Q: What does GGA-PBEsol give for Co<sub>7</sub>PtPd<sub>6</sub> (space group P4/mmm)?
A: The calculated density is 11.58 g/cm3, the mean distance to the closest neighbouring atom is 2.614 angstrom, the cell parameter a is 2.639 angstrom, the length of lattice vector c is 25.66 angstrom and the average Co-site bond length (12 nearest neighbors) is 2.623 angstrom.